DFT results

1. (101)-oriented α-cristobalite SiO2 with a single-silanol surface concentration of 4.9 × 10¹⁴ cm⁻², C atom (in C6H14NSi; bonded to 2 H, N and C; one of 2 alike) of the adsorbed product of the step O-H* + SiMe3(NC4H8) → O-SiMe2(NC4H8)* + CH4, adsorbed at an areal density of 0.61/nm²: r2SCAN+rVV10 (remark: the product may have lower forms) d_min(C–H) 1.09 angstrom, longest C–H bond 1.10 angstrom, d(C–N) 1.48 angstrom, C-C bond distance 1.53 angstrom, height h above the top non-H atom of the adsorbate-free slab 1.6 angstrom
2. amorphous Si3N4 with 4.3 F and 4.3 NH per nm², etch step (*N)2SiF2 + H2O(g) → (*N)SiF2(OH) + *NH (H2O breaking the Si-N back bond; once the site has reacted with 1 HF), at a site where one Si atom starts bonded to F at 1.58, F at 1.58, N at 1.73, N at 1.74 Å, 1.16 nm² cell: rev-vdW-DF2//r2SCAN+rVV10 (remark: r2SCAN+rVV10 missed its lab check on barriers; its edge-sharing tetrahedra may be unusually reactive; one patch of a glass that a learned potential made; one site of one small amorphous model; the surface is metastable, as it has a lower form) reaction barrier with respect to the adsorbed reactant 1.41 eV, ΔE_TS (relative to the separated reactants) 0.93 eV, energy barrier for the back reaction 1.54 eV
3. the gas-phase ligand exchange NiCl2 + Si2H6 → NiHCl + SiH3SiH2Cl: transition-state theory with Eckart tunneling on ωB97M-V//ωB97X-D3(BJ) (remark: not checked against measurements) log10 P_rxn (per collision, T = 100 °C, high-pressure limit) -10.1, log10 P_rxn (per collision, T = 200 °C, high-pressure limit) -8.9, log10 P_rxn (per collision, T = 300 °C, high-pressure limit) -8.1, log10 P_rxn (per collision, T = 400 °C, high-pressure limit) -7.5
4. bare (110) face of tungsten, tetrakis(ethylmethylamido)hafnium adsorbed on a full inhibitor layer of butanal (bound by butanal → C4H7O* + ½ H2; 4.0 per nm²), 1.48 nm² of surface per supercell: r2SCAN+rVV10 (remark: not checked against measurements) energy of molecular adsorption, with negative values meaning bound -0.75 eV
5. rhodium silicide [Pnma, #62], Co at the Rh position: RPBE (remark: not checked against measurements; it's magnetic in only some functionals) relative formation energy of Co (most stable site = 0) under extreme Rh-rich conditions, at which a native defect forms at no energy cost 1.16 eV, relative formation energy of Co (most stable site = 0) under extreme Si-rich conditions, at which a native defect forms at no energy cost 0.00 eV, relative formation energy of Co (most stable site = 0) at chemical potentials midway between the two limits 0.00 eV
6. bare Cu(111), reaction [C5H9O2]* + Hf(NMe2)4 → NMe2* + [C5H9O2]Hf(NMe2)3* (Hf(NMe2)4 = tetrakis(dimethylamido)hafnium) at a full inhibitor layer of pivalic acid (bound by tBuCOOH → C5H9O2* + ½ H2; 3.4 per nm²), 1.48 nm² cell: optB88-vdW//r2SCAN+rVV10 (remark: not checked against measurements) reaction energy to the adsorbed products, relative to the separated reactants -0.31 eV
7. amorphous oxide with a metal composition of In:Ga:Zn = 5:1:3, O atom (of a hydroxyl; neighbours Zn at 2.03 Å (which has 4 O), Zn at 2.08 Å (4 O), In at 2.28 Å (6 O); H at 0.996 Å; 1.0 Å from the defect) at interstitial H (charge +1; as a hydroxyl; nearest metals Zn at 2.3 Å, Zn at 2.6 Å, In at 2.6 Å, In at 2.6 Å and Ga at 2.8 Å), spectrum broadened by 1 eV, photon energies calibrated using the experimental ZnO peak: r2SCAN with half a core hole (remark: such values missed their lab check; a learned potential made the glass) O K-edge XANES onset energy at σ = 0.25 Mb 533.76 eV, O K-edge absorption centroid position in the 528–548 eV window 539.93 eV, energy of the sole O K-edge XANES peak 539.7 eV
8. β-ZrF4(-111), reaction Zr* + 4 F* + 4 CH4(g) → Zr vacancy + Zr(CH3)4(g) + 4 HF(g) at a top Zr atom (originally bonded to 6 F), 1.80 nm² cell: r2SCAN+rVV10 (remark: this method missed its lab check on which materials etch) net reaction energy per atom removed 12.75 eV
9. gaseous Co(MeCp)2, name: bis(methylcyclopentadienyl)cobalt: r2SCAN-D4//ωB97X-D3(BJ) (remark: not checked against measurements) EA_v 0.12 eV, EA_adiab 0.44 eV, vertical detachment energy of the anion 1.03 eV
10. aqueous oxidation of the Si-Si bond of Si(SiH3)(OH)2-SiH3 (a cluster model of silicon) by H2O2 with H3O⁺, 3 extra waters included explicitly, relative to the preassociated etchant at 1 M, multistep oxidation path: LC-ωPBE-D3(BJ)/SMD//B3LYP-D4 (remark: this method missed its lab check) ΔG‡ at 25 °C (maximum rise in G from the reactants or any prior minimum) 106.6 kJ mol⁻¹, log10(k_Eyring/s⁻¹) per bond at 25 °C with 1 mol/L pre-associated etchant -5.9
11. a-Si2N2O surface with 1.7 NH2 nm⁻², 3.4 OH nm⁻² and 3.4 NH nm⁻², reaction O-H* + MoOCl4 → O-MoOCl3* + HCl, 1.18 nm² of surface per supercell: rev-vdW-DF2//r2SCAN+rVV10 (remark: not checked against measurements; its edge-sharing tetrahedra may be unusually reactive; one patch of a glass that a learned potential made; the adsorbed by-product has given its proton to another atom; the slab has a lower form) reaction energy to the adsorbed products, relative to the separated reactants -1.04 eV, energy of desorption of the volatile product 0.63 eV
12. Si(001)-(2×1) surface terminated with hydrogen except at the reaction site, band of the Ge-O stretch of OH bonded to Ge (one mode per cell) at the reacting site after the step H2O(g) → OH* + H* (at the two atoms of one dimer (bare Ge and bare Ge)), computational cell 2.4 nm² in area: PBEsol (remark: the product may have lower forms) bond length averaged over the stretching bonds 1.807 angstrom
13. α-aluminum oxide, complex formed by C at the O position and N at the O position, charge 0, spin 1/2, about C1 symmetry, nucleus: O with 4 Al at 1.83 to 1.97 Å, 2.55 Å from the atom with the most spin: HSE06 smallest-magnitude principal value of the ¹⁷O hyperfine tensor -5.22 MHz, ¹⁷O principal hyperfine coupling constant (middle by magnitude) -5.31 MHz, ¹⁷O principal hyperfine coupling constant (largest in magnitude) -24.7 MHz, core-polarization contribution to the ¹⁷O isotropic hyperfine coupling constant 5.01 MHz
14. gaseous Nb(OH)3, name: trihydroxoniobium: r2SCAN-D4//ωB97X-D3(BJ) (remark: a ground state's spin is unsure) singlet–triplet electronic energy gap (E_T − E_S) -0.15 eV
15. monoclinic hafnia [P2_1/c, #14], Mn at the Hf position, charge +1, spin 2, about C1 symmetry, nucleus: Hf with 7 O at 2.04 to 2.22 Å, 3.1 Å from the atom with the most spin: HSE06 (remark: hardly checked against measurements for such a metal; the ground state is unsure; the isotropic part lacks core polarization) ¹⁷⁷Hf Fermi contact hyperfine interaction 6.20 MHz, axial hyperfine constant b of hafnium-177 with A∥ = a + 2b 0.38 MHz
16. gas-phase dissociative ionization e⁻ + BCl(NMe2) → B(NMe2)⁺ + Cl + 2 e⁻: B2GP-PLYP-D3(BJ)//ωB97X-D3(BJ) (remark: not checked against measurements) thermodynamic energy threshold E_thr at 0 K 11.99 eV
17. TaGa3 [I4/mmm], r2SCAN structure: LAK mean Fermi velocity v_F 5.41 ×10⁵ m/s
18. reaction BBr2(SH)(g) + e⁻ → BBr(SH)⁻(g) + Br(g): PBE0-D3(BJ)//ωB97X-D3(BJ) (remark: not checked against measurements) thermodynamic energy threshold E_thr at 0 K 3.09 eV
19. NiI adsorbed on δ-Ni2Si(100) (b < a < c setting) with Ni termination: RPBE//rev-vdW-DF2 (remark: the same calculation in rev-vdW-DF2 missed its lab check) formation energy relative to Ni(s), HI(g) and H2(g) -1.75 eV
20. gas-phase TS for WCl5 + Si(OCH3)(OSiH3)3 → W(OSi(OSiH3)3)Cl4 + CH3Cl, doublet path, step 2 of 2; second reactant: a molecular model of a methoxy group; surface modeled: silica: ωB97X-D3(BJ) absolute frequency of the imaginary mode 496 1/cm, r(W–C) for the extra bond linking the two reactants 3.95 angstrom, Mayer bond order for the additional inter-reactant W-C bond 0.14, Hirshfeld partial charge summed over the first reactant's atoms 0.09 e, summed atomic spin populations Σρ_spin of the reactant 1 fragment 0.24
21. amorphous oxide with a metal composition of In:Ga:Zn = 5:1:6, O atom (bonded to 2 In, 1 Ga and 1 Zn; 3.31 Å from the defect) at an O vacancy (charge 0; the missing O was bonded to 1 In and 3 Zn; nearest metals In at 1.5 Å, Zn at 1.5 Å, Zn at 2.4 Å, Zn at 2.9 Å and In at 3.5 Å): LAK on r2SCAN geometries (remark: such values missed their lab check; a learned potential made the glass; it may ionize in a larger cell) C_Q(¹⁷O) -1.42 MHz
22. rearranged OH-bearing amorphous InGaZnO4 surface at an adsorbed HF coverage of 5.2 nm⁻², removal of one surface atom as InF3(g), periodic surface cell, 1.16 nm² in area: HSE06//r2SCAN+rVV10 (remark: not checked against measurements; a rebuilt layer, which a real surface needn't reach; an upper bound; one patch of a glass that a learned potential made) ΔE_removal at the most favorable site found, with any ligands drawn from the surface 3.75 eV
23. amorphous oxide with a metal composition of In:Ga:Zn = 2:2:1, O atom (bonded to 1 In, 1 Ga and 1 Zn at 1.87 to 2.02 Å), defect-free, melt-quenched sample 4: LAK on r2SCAN geometries (remark: such values missed their lab check; a learned potential made the glass) C_Q(¹⁷O) 5.13 MHz
24. a-TiO2, reaction Ti-O + HF → Ti-F + H-O of one molecule with one Ti-O bond, at one Ti–O–Ti linkage of 138°, 1.79 Å breaking bond selected for a low-energy final state, target Ti bonded to 5 O, leaving O to 2 Ti: r2SCAN+rVV10 (remark: barely checked against measurements; a learned potential made the glass; other bonds change too; probably about 0.2 eV too low, to judge by coupled cluster on molecules; the search is unsure in glasses with a metal; the attacked bond doesn't fully break) TS energy (relative to the isolated molecule and bare glass) 0.25 eV, E_TS − E(lowest state of the molecule beside the bond) 0.62 eV
25. amorphous oxide with a metal composition of In:Ga:Zn = 3:1:2, In atom (bonded to 6 O; 3.63 Å from the defect) at interstitial H (charge -1; as H on metal; nearest metals Ga at 1.7 Å, In at 1.9 Å, Zn at 2.2 Å, Ga at 3.0 Å and In at 3.4 Å): LAK on r2SCAN geometries (remark: such values missed their lab check, which had only other elements; a learned potential made the glass; the structure isn't a minimum in HSE06; usually not the lowest form at this charge) ¹¹⁵In NMR quadrupolar coupling parameter C_Q 162 MHz
26. β-silicon carbide, Fe at the Si position, lowest-energy structure taken separately for each charge: DD-r2SCAN (remark: not checked against measurements) lowest eigenvalue of the elastic dipole tensor in charge state 0 (positive for lattice expansion) -0.1 eV, intermediate eigenvalue of the elastic dipole tensor in charge state 0 (positive for lattice expansion) 7.4 eV, largest principal value of the elastic dipole tensor in charge state 0 (positive for lattice expansion) 7.4 eV
27. Hf0.5Zr0.5O2 (orthorhombic) between TiN(111) contacts, mean line of the regular N atoms inside the electrode in a stack: PBEsol on r2SCAN geometries (remark: one small model of the interface) σ of the initial-state N 1s core-level shifts over atoms 0.02 eV
28. amorphous oxide with a metal composition of In:Ga:Zn = 1:1:2, In atom (bonded to 5 O; 3.61 Å from the defect) at interstitial H (charge +1; as a hydroxyl; nearest metals Zn at 2.2 Å, Zn at 2.5 Å, Zn at 2.5 Å, In at 2.7 Å and Zn at 3.1 Å): LAK on r2SCAN geometries (remark: such values missed their lab check, which had only other elements; a learned potential made the glass) ¹¹⁵In NMR quadrupolar coupling parameter C_Q 161 MHz
29. SiO2 on Si0.5Ge0.5(001) pseudomorphic to Si, Si dangling bond (backed by two Si and one Ge, a model of the Pb1 centre) near the interface, 1.0 Å into the Si0.5Ge0.5 from interface 1, total charge 0, reaction: Si-H → bare Si + H in a nearby bond: RPBE (remark: one path at one site in one model; the same calculation in HSE06 missed its lab check) forward energy barrier 2.39 eV, barrier height for the reverse reaction 0.57 eV, ΔE = E_final − E_initial 1.82 eV
30. attack of HF2⁻, accompanied by NH4⁺, that cleaves the Si–Ge bond of Si(GeH3)(OH)2-GeH3 (a molecular model of SiGe) in water, associative reaction path, 1 M etchant as a preformed complex, 3 added explicit waters: PBE0-D3(BJ)/SMD//B3LYP-D4 (remark: this method missed its lab check; ωB97M-V's barriers for Ge and SiGe are far above those from measured etch rates) ΔG‡ at 25 °C (maximum rise in G from the reactants or any prior minimum) 45.5 kJ mol⁻¹, log10(k_Eyring/s⁻¹) per bond at 25 °C with 1 mol/L pre-associated etchant 4.8
31. a-InGaO (In:Ga = 3:1), O atom (bonded to 2 In and 1 Ga; 3.76 Å from the defect) at an O vacancy (charge +2; the missing O was bonded to 3 In; nearest metals In at 2.3 Å, In at 2.5 Å, In at 2.6 Å, In at 2.6 Å and Ga at 3.5 Å): LAK on r2SCAN geometries (remark: such values missed their lab check; a learned potential made the glass) C_Q(¹⁷O) -3.39 MHz
32. antipolar orthorhombic (Pbca) HfO2 with Pb on 6.25% of the cation sites and compensating vacancies on 3.12% of the O sites, stress-free, one quasi-random Hf30Pb2O62 cell: HSE06 on r2SCAN+rVV10 geometries (remark: not checked against measurements) relative energy with respect to the ferroelectric Pca2_1 phase -12.6 meV per formula unit